DFT results

Q: What does r2SCAN ΔSCF on HSE06 geometries give for a Hf atom (bonded to 6 O at 2.01 to 2.46 Å; 6.0 Å into the amorphous HfO2 from the interface) in a stack of amorphous HfO₂ on an amorphous SiO₂ substrate (remark: atoms' shifts narrowly missed their lab check; one small model of the interface; the frozen core made Hf's shifts 21% too large in test molecules)?
A: The core-level Hf 4f binding-energy shift (relative to the mean line inside the amorphous HfO2) is 0.18 eV.

Task: estimate the r2SCAN ΔSCF result for the C(O)-V(O) associate in monoclinic HfO₂ [No. 14] (charge 0, on the O site with 3 Hf at 2.04 to 2.14 Å and the O site with 4 Hf at 2.14 to 2.25 Å, atom: Hf with 5 O at 2.05 to 2.30 Å and 1 C at 2.08 Å, 2.1 Å from the defect) (remark: such values missed their lab check, which had only other elements; the frozen core may make Hf's shifts 10 to 20% too large).
Answer: core-level Hf 4f binding-energy shift (relative to the perfect crystal) -1.05 eV, initial-state part of the Hf 4f shift (relative to the perfect crystal) -0.75 eV and final-state (screening) part of the Hf 4f shift (relative to the perfect crystal) -0.30 eV